According to v2-sregTM, IrMo₃Pt₂ (100) (space group P2/m) (film thickness 4.9 Å) has a work function of 5.18 eV.
According to hybrid DFT (HSE06), AuSb₂Sn (100) (space group Cmmm) (film thickness 8.8 Å) has a work function of 4.70 eV.
According to rVV10, a two-dimensional crystal of Ga₂Mn₂Se₅ (space group P3̄m1) (1-layer slab) (remark: not the ground state) has a work function of 4.24 eV.
According to DFT (PBEsol), BaIr (112̄0) (space group R3̄m) (film thickness 6.5 Å) has a work function of 2.41 eV.
At the DFT (PBEsol) level, a neutral Sn vacancy (site 2 of 2) in a sheet of HfNbSn2S8 (36-atom cell) (remark: doubtful) shows a work function of 6.22 eV.
At the DFT (r2SCAN) level, B₂CRh₂Y (100) (space group I4/mmm) (film thickness 5.6 Å) shows a work function of 4.24 eV.
At the DFT (r2SCAN) level, NbTa₄W (110) (space group P4/mmm) (film thickness 6.9 Å) shows a work function of 4.80 eV.
According to DFT (LDA), a (001)-oriented film of nickel monosilicide (approx. thickness 11 Å, Hf instead of the outermost Ni) has a work function of 4.48 eV.